First-principles data

Crystal & Space group & Theory & Result \\
\hline
ReFe$_{4}$ & #139 & DFT-LDA & D(E) averaged from about 0.2 eV below to about 0.2 eV above E$_{F}$ 0.868 states/eV per atom; spin polarization near the Fermi level 0.04 %; largest on-site spin moment 2.407 μ_B \\
Ta2MoIr & Fm-3m & DFT (PBEsol) & D(E) averaged from about 0.2 eV below to about 0.2 eV above E$_{F}$ 0.720 states/eV per atom; ⟨v$_{F}$⟩ 4.336 10⁵ m/s \\